With detailed balance with unit sticking on r2SCAN+rVV10//rev-vdW-DF2, we obtain for HI/D0_23-ZrAl3(110) (Al-terminated) (remark: the same calculation in rev-vdW-DF2 missed its lab check on binding energies; some starts fell apart, so it may be short-lived) a log10(k_des/s⁻¹) at 200 °C of 11.0, a log10(k_des/s⁻¹) at 300 °C of 11.6 and a log10(k_des/s⁻¹) at 400 °C of 12.0.